Computed values

## reaction Si(CH3)3(N(C(CH3)(NCH(CH3)2))(CH(CH3)2))* → Si(CH3)2(N(C(CH3)(NCH(CH3)2))(CH(CH3)2))* + CH3* on Co(0001)
rev-vdW-DF2 results
Si-C distance in the transition state (breaking bond): 2.09 Å
magnitude of the transition state's imaginary frequency (rigid slab): 218 cm-1
net Bader charge on the adsorbate in the transition state: -0.55 e
zero-point correction to the forward barrier: -0.06 eV